crystal; symmetry; case; theory; remark; result
rhombohedral La3Pt4; #148; -; r²SCAN; -; "mean phonon frequency (La) 98 cm-1; mean phonon frequency (Pt) 68 cm-1"
SmB2C2; P4/mbm; -; r²SCAN; -; resistivity at 300 K 16.0 μΩ cm
triclinic Ba(OH)I·4H2O; #2; -; r2SCAN+rVV10; -; isochoric specific heat at 298 K 0.600 J/(g K)
trigonal elemental sulfur (S); #154; -; r²SCAN; signs depend on the cell's orientation; second-harmonic coefficient (d11) 0.39 pm/V
orthorhombic CaAg2GeSe4; #23; negative charge carriers (e⁻); HSE06 + SOC; -; "Seebeck coefficient at 900 K (doping 1e+18 per cm³) -341 μV/K; Seebeck coefficient at 900 K (doping 1e+19 per cm³) -338 μV/K; Seebeck coefficient at 900 K (doping 1e+20 per cm³) -176 μV/K; Seebeck coefficient at 900 K (doping 1e+21 per cm³) -89 μV/K"
tetragonal CuCd2GaTe4; #121; 300 K; r2SCAN+rVV10; -; "median free path (heat carriers) 96 nm; median speed (heat carriers) 1.7 km/s; median lifetime (heat carriers) 55 ps"
tetragonal Ba2HfTiO6; #99; -; r²SCAN; -; "energy above hull 2 meV/atom; cohesive energy 6.75 eV/atom; density 7.19 g/cm³; formation energy with spin-orbit coupling -3.528 eV/atom"
cubic ordered GaSb0.25As0.75; #215; 600 K; r2SCAN+rVV10; -; "median free path (heat carriers) 120 nm; median speed (heat carriers) 2.5 km/s; median lifetime (heat carriers) 46 ps"
BaAg2SnSeS3; P1; holes; r2SCAN + SOC; The undoped crystal's own electrons and holes change the coefficient by 10 μV/K or more up to 10¹⁸ per cm³ at 900 K, and the second set's often at heavier doping and lower temperature too. Those values hang on the gap, and on giving electrons and holes the same relaxation time. r2SCAN usually makes a gap too narrow. HSE06 gives these bands a gap of 1.21 eV; "Seebeck coefficient at 300 K (doping 1e+18 per cm³) 396 μV/K; Seebeck coefficient at 300 K (doping 1e+19 per cm³) 207 μV/K; Seebeck coefficient at 300 K (doping 1e+20 per cm³) 66 μV/K"
NbOI2; C2; -; r2SCAN+rVV10; -; "rms displacement along one axis at 0 K (Nb) 0.036 Å; rms displacement along one axis at 0 K (O) 0.062 Å; rms displacement along one axis at 0 K (I) 0.040 Å"
tetragonal Mg3PN; #127; -; r²SCAN; -; "nearest neighbours (Mg–N) 2.09 Å; nearest neighbours (Mg–P) 2.70 Å"
Ba3CoRu2O9; Cmcm; at 600 K; r2SCAN+U; -; "lattice thermal conductivity within one 100 nm grain (a) 1.6 W/(m K); lattice thermal conductivity within one 100 nm grain (b) 1.7 W/(m K); lattice thermal conductivity within one 100 nm grain (c) 1.6 W/(m K)"